First-principles data

Q: What does r²SCAN give for monoclinic intermetallic TaNb2Ni2Al7 in Cm (-1.5% [010] uniaxial strain)?
A: The N(E) within ~0.4 eV of E_F is 0.563 states/eV per atom, the strain energy is 3.022 meV per atom and the uniaxial stress (tension positive) is -4.247 GPa.